ωB97M(2)//PBE0-D3(BJ) gives the gas-phase reaction SiH2(NEt2)2 + NH3 → SiH(NH2)(NEt2)2 + H2 (remark: not checked against measurements; the barrier from the reactants' complex may be much higher) an activation enthalpy at 298 K (one step, from separated reactants) of 141.9 kJ/mol. PBE0-D3(BJ) predicts that the gas-phase reaction SeH(NCO) → Se + HNCO (remark: not checked against measurements; the products need a change of spin) has an activation enthalpy at 298 K (one step) of 171.9 kJ/mol and an activation entropy at 298 K and 1 bar (one step) of 0 J/(mol K). ωB97M-V//PBE0-D3(BJ) gives the gas-phase reaction Se(iBu)2 → SeH(iBu) + Me2C=CH2 (remark: not checked against measurements) an activation enthalpy at 298 K (one step) of 288.6 kJ/mol, a Gibbs energy of activation at 298 K and 1 bar (one step) of 283 kJ/mol, a Gibbs energy of activation at 500 K and 1 bar (one step) of 279 kJ/mol and a Gibbs energy of activation at 700 K and 1 bar (one step) of 275 kJ/mol. PW6B95-D3(BJ)//ωB97X-D3(BJ) predicts that the gas-phase abstraction Ru(C2H5)Cp(CO)2 + H → Ru(CH3CH)Cp(CO)2 + H2 (remark: the same calculation in ωB97M-V missed its lab check on activation energies) has an activation enthalpy at 298 K (from separated reactants, doublet path) of 5.9 kJ/mol. PBE0-D3(BJ)//ωB97X-D3(BJ) gives the gas-phase ligand exchange SiH2I2 + Zn(C2H5)2 → SiHI2CH2CH3 + ZnH(C2H5) (remark: not checked against measurements) an activation enthalpy at 298 K (from separated reactants, singlet path) of 97.4 kJ/mol. PBE0-D3(BJ) gives the gas-phase reaction Zr(NHtBu)(NMe2)3 → Zr(NH2)(NMe2)3 + Me2C=CH2 (remark: not checked against measurements) an activation enthalpy at 298 K (one step) of 272.3 kJ/mol and an activation entropy at 298 K and 1 bar (one step) of -5 J/(mol K). ωB97M-V//ωB97X-D3(BJ) predicts that the reaction Rh(CH2CHCH2)3(g) + Si2H6(g) → Rh(CH2CHCH2)2(SiH3)(g) + SiH3CH2CHCH2(g) (remark: not checked against measurements) has an activation enthalpy at 298 K (from separated reactants, singlet path) of 38.2 kJ/mol. CCSD(T)//PBE0-D3(BJ) predicts that the gas-phase reaction Ga(OMe)3 + H2S → Ga(OMe)2(SH) + MeOH (remark: not checked against measurements; the reactants first form a complex; the barrier from the reactants' complex may be much higher) has an activation enthalpy at 298 K (one step, from separated reactants) of -17.5 kJ/mol. r²SCAN-D4//ωB97X-D3(BJ) predicts that the gas-phase reaction Al(CH3)3 + SiF(OH)(OSiH3)2 → Al(OSiF(OSiH3)2)(CH3)2 + CH4 (second reactant: a molecular model of a silanol beside a fluoride; surface modeled: silica) (remark: not checked against measurements) has an activation enthalpy at 298 K (from separated reactants, singlet path) of -43.3 kJ/mol. CCSD(T)//PBE0-D3(BJ) gives the gas-phase reaction GeH3Me → GeH2 + CH4 (remark: the same calculation in ωB97M-V missed its lab check) an activation enthalpy at 298 K (one step) of 248.3 kJ/mol. ωB97M(2)//PBE0-D3(BJ) predicts that the gas-phase reaction MoCpEt(CO)3 → MoCpH(CO)3 + C2H4 (remark: not checked against measurements) has an activation enthalpy at 298 K (one step) of 205.7 kJ/mol. rev-vdW-DF2//PBE0-D3(BJ) gives the gas-phase reaction BHI2 → BI + HI (remark: the same calculation in ωB97M-V missed its lab check on main-group barriers; the saddle lies below the separated products) an activation enthalpy at 298 K (one step) of 328.1 kJ/mol. PW6B95-D3(BJ)//ωB97X-D3(BJ) gives the formation of Nb((CH3)3CNH)(N(CH3)2)3(NH2) from Nb((CH3)3CN)(N(CH3)2)3 and NH3 in the gas phase (remark: not checked against measurements) an activation enthalpy at 298 K (from separated reactants, singlet path) of 79.0 kJ/mol. ωB97M(2)//PBE0-D3(BJ) gives the gas-phase reaction CH3NH2 → CH2NH + H2 (remark: the same calculation in ωB97M-V missed its lab check on main-group barriers) an activation enthalpy at 298 K (one step) of 438.5 kJ/mol. r²SCAN-D4//PBE0-D3(BJ) gives the gas-phase reaction Mo(OiPr)6 + H2O → Mo(OH)(OiPr)5 + iPrOH (remark: not checked against measurements; the barrier from the reactants' complex may be much higher) an activation enthalpy at 298 K (one step, from separated reactants) of 56.5 kJ/mol. ωB97M-V//ωB97X-D3(BJ) gives the gas-phase protolysis BCl3 + CH3CH(CH3)OH → BCl2OCH(CH3)2 + HCl (remark: this method missed its lab check on activation energies) an activation enthalpy at 298 K (from separated reactants, singlet path) of 12.8 kJ/mol.